First-principles data

crystal; space group; method; mean atomic volume [Å³ per atom]
CsKCdPbO4; P2/m; r²SCAN; 17.1